Computed values

K₂NbBr₄I₂ (I4/mmm) | PET-OMat-S (machine-learned potential) | formation energy: -1.28 eV atom⁻¹